Simulation summary

compound & symmetry & case & theory & energy of CO on one atom less that at its best other site, in the RPA [eV] \\
\hline
(0001) mu-Nb7Ni6 surface & - & - & the study of adsorption in the RPA (on RPBE's orbitals and structures) & 1.01 \\
(0001) hexagonal TaRu7 surface & P-6m2 & - & the study of adsorption in the RPA (on RPBE's orbitals and structures) & -0.11 \\
(001) monoclinic Pd4AgAl surface & C2/m & - & the study of adsorption in the RPA (on RPBE's orbitals and structures) & 0.19 \\
(0001) rhombohedral Sr2PtGa surface & R3m & - & the study of adsorption in the RPA (on RPBE's orbitals and structures) & 0.20 \\
(111) orthorhombic Pt2HfSi surface & Cmcm & sites: 2 & the study of adsorption in the RPA (on RPBE's orbitals and structures) & -0.07 \\